{"formula": "orthorhombic ZnGeN2", "sg": "Pna21", "case": "N on Ge's site", "xc": "r2SCAN with HSE06 band edges", "zero-phonon line for hole capture in charge state 0 [eV]": 1.77, "reorganisation energy λ for hole capture by a centre of charge 0 [eV]": 0.45, "mean phonon energy ħω for hole capture at q = 0 [meV]": 53, "lower limit on the Huang–Rhys factor for hole capture by a center of charge 0": 8.3, "classical activation energy for non-radiative capture of a hole by the defect with charge 0 [eV]": 0.98, "photoluminescence peak energy for radiative recombination of a valence-band hole with the defect in charge state 0 [eV]": 1.32}
{"formula": "stibnite Sb₂S₃", "case": "Sn_Sb center, site 4c at 0.35 0.25 0.96", "xc": "r2SCAN+rVV10 with HSE06 band edges", "remark": "further charges may be stable", "transition level ε(+/-) measured from the VBM [eV]": 0.65, "transition level ε(+/-) measured down from the CBM [eV]": 1.17}
{"formula": "monoclinic InSb₂S₄Cl", "sg": "C2/m", "case": "(20-1)-oriented surface, top layer Cl (out of Sb₂Cl), then In, from the bulk band edges", "xc": "HSE06", "ionization potential [eV]": 6.87}
{"formula": "CoAl2Si2", "sg": "C2/m", "case": "(001) surface, ending in Si over Al", "xc": "r2SCAN", "mean in-plane tensile surface stress [N/m]": 3.7}
{"formula": "monoclinic Ca₉CdO₁₀", "sg": "C2/m", "case": "Cdᵢ center", "xc": "r2SCAN with HSE06 band edges", "remark": "further charges may be stable", "N_unpaired (q = +2)": 0.00, "N_unpaired (q = +1)": 1, "N_unpaired (q = 0)": 0.00}
{"formula": "Ag2Ga2TeSe3", "sg": "C2", "case": "Se on Te's site, in the growth that favours it most", "xc": "r2SCAN+rVV10 with HSE06 band edges", "E_form (E_F at midgap) [eV]": -0.04}
{"formula": "monoclinic Ba₃Ca₂Si₂N₆", "sg": "C2/c", "case": "Cr_Ca center", "xc": "r2SCAN with HSE06 band edges", "remark": "further charges may be stable", "ZPL energy for electron capture by the +2 charge state [eV]": 1.49, "E_rel (e⁻ capture at q = +2) [eV]": 0.81, "average phonon energy for electron capture in charge state +2 [meV]": 61, "Huang–Rhys factor (lower bound) for electron capture in the +2 charge state": 13.3, "classical electron capture barrier for charge state +2 [eV]": 0.14, "luminescence band maximum for radiative capture of an electron by the defect with charge +2 [eV]": 0.68}
{"formula": "orthorhombic DyCoSn", "sg": "Pnma", "case": "(001)-oriented surface, top layer Dy, then Sn", "xc": "r2SCAN", "work function [eV]": 2.35}
{"formula": "hexagonal Zr₅Sb₃P", "sg": "P6₃/mcm", "case": "(10-11)-oriented surface, top layer a half layer of Zr₂P, then ZrSb, ZrSb, ZrSb, Zr₂P and Sb", "xc": "r2SCAN", "surface energy per unit area [J m-2]": 1.17}
{"formula": "tetragonal BiFeO₄", "sg": "I4₁md", "xc": "r2SCAN", "average volume per atom [A^3/atom]": 12.1}
{"formula": "orthorhombic BeSeO₃·H₂O", "sg": "P2₁2₁2₁", "case": "Cu_Be center", "xc": "HSE06", "transition level ε(+/0) measured from the VBM [eV]": 0.40, "transition level ε(+/0) measured down from the CBM [eV]": 6.18, "transition level ε(0/-) measured from the VBM [eV]": 3.78, "transition level ε(0/-) measured down from the CBM [eV]": 2.80, "transition level ε(-/2-) measured from the VBM [eV]": 5.07, "transition level ε(-/2-) measured down from the CBM [eV]": 1.51}
{"formula": "rock-salt BaO", "case": "V_O center", "xc": "r2SCAN with HSE06 band edges", "remark": "further charges may be stable", "full width at half maximum of the emission band at 300 K for hole capture at charge +1 [eV]": 0.44}
{"formula": "orthorhombic ordered TiGe₁.₅Si₀.₅", "sg": "C222₁", "case": "dilute-limit As incorporation", "xc": "r2SCAN", "remark": "it replaces Si; with a chemical potential of -0.27 eV for the replaced atom", "ΔH_sol (elemental solute reference) [eV]": -0.48}
{"formula": "Sc3Mg2In", "sg": "P-3m1", "case": "(10-10) surface, ending in ScMg over ScIn", "xc": "r2SCAN", "work function [eV]": 3.46}
{"formula": "monoclinic Mg₇Al₂₂O₄₀", "sg": "Cm", "case": "V_Al[0] center, site 2a at 0.14 0 0.39, Al-rich", "xc": "r2SCAN", "defect formation enthalpy ΔH_f [eV]": 10.35}
{"formula": "Hg4SeS3", "sg": "Pmn21", "xc": "r2SCAN+rVV10", "first-neighbor distance r(Hg–S) [Å]": 2.55, "first-neighbor distance r(Hg–Se) [Å]": 2.65}
{"formula": "orthorhombic MgTa₂O₆", "sg": "Pbcn", "case": "Hᵢ center", "xc": "r2SCAN with HSE06 band edges", "full width at half maximum of the emission band at 300 K for hole capture at charge 0 [eV]": 0.70}
{"formula": "Cu₀.₃₅Ag₀.₆₅InTe₂", "sg": "I-42d", "case": "configurationally random alloy", "xc": "r2SCAN+rVV10", "formation energy [eV atom⁻¹]": -0.32}
{"formula": "La2CF2", "sg": "P-3m1", "case": "(01-11) surface, ending in F over La, from the bulk band edges", "xc": "HSE06", "ionization potential [eV]": 3.53}
{"formula": "orthorhombic Sr₂ZnS₃", "sg": "Pnma", "case": "Li_Zn center", "xc": "DD-RSH-CAM", "transition level ε(+/-) measured from the VBM [eV]": 1.00, "transition level ε(+/-) measured down from the CBM [eV]": 3.07}
{"formula": "monoclinic ordered Hf₀.₅Zr₀.₅O₂", "sg": "Pc", "case": "nearest-neighbor Sc_Hf–W_Hf pair, an ordered alloy", "xc": "PBE0", "remark": "some electrons of Sc_Hf–W_Hf(-4) may be the host's own; some electrons of W_Hf(-3) may be the host's own", "pair binding energy for (Sc_Hf–W_Hf)[4-] formed from Sc_Hf[-] + W_Hf[3-] (isolated defects minus complex) [eV]": -0.29}
{"formula": "orthorhombic YScAu₆", "sg": "Pmm2", "case": "(010)-oriented surface, top layer 2 Au, then ScAu", "xc": "r2SCAN", "work function [eV]": 5.05}
{"formula": "orthorhombic LiCa₂Si₃", "sg": "Pnnm", "case": "(100)-oriented surface, top layer Ca, then Si and, on the other side, top layer Li, then Si", "xc": "r2SCAN", "surface energy averaged over both terminations [J m-2]": 1.10, "mean tensile surface stress averaged over in-plane directions [N/m]": 1.0}
{"formula": "orthorhombic RbCaBr₃", "sg": "Pnma", "case": "(100)-oriented surface, top layer 2 Br, then Rb", "xc": "r2SCAN+rVV10", "energy of filled surface states above the top of the valence band [eV]": 0.51, "mean in-plane tensile surface stress [N/m]": 0.1}